First-principles data

Q: What does r²SCAN give for a near-interface H interstitial at Al₂O₃ on Al₀.₂₅Ga₀.₇₅N(0001) (5.0 Å into the Al0.25Ga0.75N from interface 2, the N face, (000-1), of Al0.25Ga0.75N against Al2O3, bonded to 1 N at charge +1, bonded to 1 Al + 2 Ga at charge -1) (remark: one site in one model; a metastable level in HSE06; the same calculation in HSE06 missed its lab check)?
A: The transition level above valence band of Al0.25Ga0.75N (0/-1) is 1.55 eV.